| crystal | space group | functional | density of states within about 0.4 eV of the Fermi level [states/eV per atom] |
|---|---|---|---|
| CrNi4 | I4/m | mBEEF | 1.278 |